DFT results

Compound & Case & Theory & Remark & Core-level Ta 4f7/2 binding energy (from the Fermi level, calibrated to one measured line) [eV] & Core-level Ta 4f7/2 binding-energy shift (relative to the substrate's own line) [eV] \\
\hline
bare Ta(110) & surface Ta atom (bonded to 10 Ta, and to 2 C and Mo of the adsorbate; level with the adsorbate-free surface's top heavy atom) beside the adsorbed product of the step Mo(CO)6 → Mo(CO)5* + CO*, coverage 0.81 per nm² & PBEsol ΔSCF on r2SCAN+rVV10 geometries & its lab check passed, but had no case like this; the product may have lower forms & 22.01 & 0.45 \\